Calculations on a Ca–Si defect pair (Ca(Ga)–Si(Ga)) in alpha-GaN (in its lowest form at each charge) with HSE06 (remark: not checked against measurements) yield a relaxation volume of the defect with charge +1, electron chemical potential at the VBM of 5.8 Å^3, a defect relaxation volume in charge state +1 at EF = E_CBM of 11.9 Å^3, a rate of change of the formation energy with equibiaxial tensile strain in (001), charge +1, Fermi level at the top of the valence band of -180 meV/%, a strain derivative of the defect formation energy for uniaxial stress along [100] (tensile strain positive), charge state +1, EF at the VBM, minimum over defect orientations of -89 meV/% and an upper limit over orientations of the formation energy vs. tensile strain slope, uniaxial stress along [100], charge +1, Fermi energy at the valence band edge of -44 meV/%.